According to PBEsol, Ba4CdSnAs4 (space group Cm) has a calculated bandgap energy of 0.00 eV.
According to PBEsol, Hg3CdMg2Te6 (space group C2, monoclinic) has a me* of 0.04 m_0.
At the PBE level, the FeNi(100) surface (space group C2/m, monoclinic) (8.3 Å film) shows an average DOS within approximately ±0.2 eV of the Fermi level of 1.030 states/eV per atom, a degree of spin polarisation around EF of -67.98 % and a maximum local spin moment of 2.803 μ_B.
At the r2SCAN level, ordered Ge0.75Si0.25O2 (space group C2, monoclinic) shows an atomic volume of 14.5 Å^3/atom.
According to r²SCAN+SOC, a phosphorus-for-carbon substitution (next to 2 Mo and 4 W) in MoWC (space group P21212, orthorhombic) (25% P) (remark: doubtful: the average over energy may be far from the value at the Fermi level itself, and can even change the other way) has an average DOS within approximately ±0.4 eV of the Fermi level of 0.536 states/eV per atom.
At the LDA level, a 2D sheet of BP (space group P-6m2, hexagonal) (1 layer) shows an electron affinity (EA) of 4.46 eV.
At the r2SCAN level, substitutional boron in cubic diamond (C) (1 in 32) shows an a-axis length of 3.575 angstrom, an average distance from the dopant site to its 4 nearest neighbors of 1.590 angstrom and a relative change in volume per atom of 0.971 %.
At the PBE level, a cobalt-for-gallium substitution in GaInNSb (space group R3m, rhombohedral) (1 in 7) shows an a-axis length of 3.879 angstrom, a lattice constant c of 20.07 angstrom, a mean separation between the doped site and its nearest neighbour (NN) of 1.790 angstrom and a relative change in volume per atom of -3.020 %.
According to PBEsol, neutral indium on the phosphorus site (next to 1 Ga and 3 In) in CuPt-ordered In0.5Ga0.5P (space group R3m, rhombohedral) (28-atom cell) has a mean outward NN displacement Δr around the defect of 0.161 angstrom and a maximum change in position of a host atom of 0.280 angstrom.
At the PET-OMat-S (machine-learned potential) level, the (11-20) surface of Ta2Nb2CN3 (space group P3m1) (4.5 Å film) shows a surface energy of 2.68 J m-2.
According to PBE, MnNiP (space group P-62m) has an average DOS within approximately ±0.4 eV of the Fermi level of 0.609 states/eV per atom, a degree of spin polarisation around EF of -49.38 % and a maximum local spin moment of 2.196 μ_B.
At the PBE level, In2CS (space group R3m, rhombohedral) shows an E_form of 0.23 eV per atom.
At the PBEsol level, Ta3Mn3Sn2 (space group P-6m2) shows an atomic volume of 16.2 Å^3/atom.
According to MACE-MPA-0 (machine-learned potential), AlNi2As (space group Pmc21, orthorhombic) has an arithmetic mean of the Voigt and Reuss shear moduli of 44.36 GPa and an aggregate Young's modulus Y (VRH) of 118.4 GPa.
According to PBE, the (11-20) surface of HgZnSeTe (space group R3m) (8.8 Å film) has an average nearest-neighbour interatomic distance of 2.573 angstrom, a film thickness measured between the outermost atomic centers of 7.638 angstrom and a closest atom–atom distance of 2.452 angstrom.
According to SevenNet-0 (machine-learned potential), SnHfLaNaO6 (space group I-4, tetragonal) has a maximum phonon frequency at Γ (simulation cell) of 759.7 cm⁻¹.
At the PET-OMAD-S (machine-learned potential) level, the InTe(001) surface (space group Fm-3m, cubic) (9.4 Å film) shows a surface energy of 0.23 J m-2.
At the HSE06 level, PdRbCsBrCl5 (space group Imm2, orthorhombic) shows a calculated bandgap energy of 2.02 eV.
At the PBE+D3 level, AlGa4PAs4 (space group I-4m2, tetragonal) shows a me* of 0.05 m_0.
According to PBE, the (100) surface of orthorhombic NiGe (space group Pnma) (13.5 Å film) has an average DOS within approximately ±0.2 eV of the Fermi level of 0.482 states/eV per atom.
At the PBE+D3 level, ordered GaTe0.5Se0.5 (space group P3m1, trigonal) shows a me* of 0.08 m_0.
According to r2SCAN, a neutral vacancy on the nickel sublattice (14-fold site) in Ni17Th2 (space group P63/mmc, hexagonal) (38-atom cell, Th-rich) has an energy of formation of 0.96 eV.
According to PET-OMAD-S (machine-learned potential), a (0001) slab of quartz (SiO2) (space group P3121, trigonal) (10.9 Å film) has a surface energy of 2.34 J m-2. Experimentally, SiO2 (quartz, P3121) has a mean surface energy of 0.78 J/m² (powder).
According to optB88-vdW, the Al2GaAs3(11-20) surface (space group P3m1, trigonal) (8.0 Å film) has a calculated bandgap energy of 1.20 eV.
According to PBEsol, ordered EuSe0.75S0.25 (space group Pm-3m, cubic) (remark: doubtful) has an average DOS within approximately ±0.4 eV of the Fermi level of 0.912 states/eV per atom and a degree of spin polarisation around EF of 81.13 %.
At the LDA level, the Si3CGe2(11-20) surface (space group P3m1, trigonal) (5.4 Å film) shows an average nearest-neighbour interatomic distance of 2.138 angstrom, a film thickness measured between the outermost atomic centers of 4.704 angstrom and a closest atom–atom distance of 1.811 angstrom.
At the revPBE level, Ni2CoSi6 (space group P-3m1, trigonal) shows an average DOS within approximately ±0.2 eV of the Fermi level of 0.201 states/eV per atom.
According to PBEsol, a neutral vacancy on the zirconium sublattice (site 1 of 2) in ordered Zr0.8Ti0.2C (space group C2/m, monoclinic) (30-atom cell) has a mean outward NN displacement Δr around the defect of 0.102 angstrom and a maximum change in position of a host atom of 0.168 angstrom.
According to PBEsol, a bismuth-for-titanium substitution in HfTi2CN2 (space group Immm, orthorhombic) (under -0.8% of biaxial strain in the (100) plane (on the ordered crystal's own axes), 10% Bi) has an a-axis length of 3.157 angstrom, a unit-cell parameter b of 4.355 angstrom, a lattice constant c of 9.097 angstrom, an average distance from the dopant site to its 6 nearest neighbors of 2.322 angstrom and a relative change in volume per atom of 2.491 %.
According to EAM (force field), NiPt2Fe (space group Pmmm, orthorhombic) has an arithmetic mean of the Voigt and Reuss shear moduli of 55.10 GPa, an aggregate Young's modulus Y (VRH) of 152.1 GPa, a VRH Poisson's ratio of 0.380, a longitudinal sound velocity vl (polycrystalline) of 4.161 km/s, a shear sound speed (polycrystalline) of 1.829 km/s and a θD from the mean sound velocity of 263.3 K.
At the r2SCAN level, a copper-for-gold substitution (next to 9 Au and 3 Sn) in ζ′-SnAu5 (5% Cu) shows an a-axis length of 5.087 angstrom, a lattice constant c of 14.61 angstrom, an average distance from the dopant site to its 12 nearest neighbors of 2.896 angstrom and a relative change in volume per atom of -1.223 %.
At the PBE level, Ca2NF (space group R-3m) shows an atomic volume of 15.8 Å^3/atom.